DFT results

At the ωB97M-V//ωB97X-D3(BJ) level, the gas-phase dissociative ionization e⁻ + TiF3(NMe2) → TiF3⁺ + NMe2 + 2 e⁻ (remark: not checked against measurements) shows an E_th (thermochemical, 0 K) of 12.48 eV.